{"formula": "4H-SnSe2", "sg": "P63mc, No. 186", "case": "n-type carriers", "xc": "HSE06 with spin–orbit coupling", "Seebeck coefficient at 600 K (doping 1e+18 per cm³) [μV/K]": -541, "Seebeck coefficient at 600 K (doping 1e+19 per cm³) [μV/K]": -344, "Seebeck coefficient at 600 K (doping 1e+20 per cm³) [μV/K]": -163, "Seebeck coefficient at 600 K (doping 1e+21 per cm³) [μV/K]": -54}